DFT results

| Crystal | Case | Method | Clamped-ion contribution to the piezoelectric constant e33 [C m⁻²] | Internal-strain contribution to the piezoelectric constant e33 [C m⁻²] | Unrelaxed-ion elastic constant C33 [GPa] |
|---|---|---|---|---|---|
| wurtzite AlN alloyed with In at 16.7% of the cation sites | (0001)-oriented film at -3% biaxial strain, single Al$_{40}$In$_8$N$_{48}$ special quasirandom structure, monodomain | r²SCAN+rVV10 | -0.66 | 1.57 | 512 |
| polar o-HfO$_2$ with 25% of the cations replaced by Ti | cell and ions relaxed to zero stress, single Hf$_{24}$Ti$_8$O$_{64}$ SQS cell, single-domain state, 1 along the long axis, 3 along P measured from the fluorite phase | r²SCAN+rVV10 | 0.67 | -2.74 | 458 |